Calculated properties

Formula, System, Method, Remark, "log10(net TOF / s⁻¹) at 150 °C, without competing reactions", "log10(net TOF / s⁻¹) at 250 °C, without competing reactions", "log10(net TOF / s⁻¹) at 350 °C, without competing reactions"
bare copper(111), "reaction Ru(EtCp)2 → Ru(EtCp)* + EtCp* (Ru(EtCp)2 = bis(ethylcyclopentadienyl)ruthenium) at a full inhibitor layer of iodoethane (bound by EtI → C2H5* + I*; 2.7 per nm²), in-plane cell area 1.48 nm², pressure of the gas 10 Pa", transition-state theory on rev-vdW-DF2//r²SCAN+rVV10, "not checked against measurements; a surface atom is drawn up, over an unknown barrier; from a constrained structure, not a true saddle; the final products' energy is unknown; with estimated vibrations", -30.3, -24.6, -20.7
bare ruthenium(0001), "reaction HfCl4 → HfCl3* + Cl* at a full inhibitor layer of iodoethane (bound by EtI → C2H4* + I* + ½ H2; 2.5 per nm²), less one molecule per cell,, in-plane cell area 1.57 nm², pressure of the gas 10 Pa", transition-state theory on r²SCAN+rVV10, "not checked against measurements; from a constrained structure, not a true saddle; the product can fall back, so it assumes a further step that takes 1 s; with estimated vibrations", -0.7, -0.5, -0.3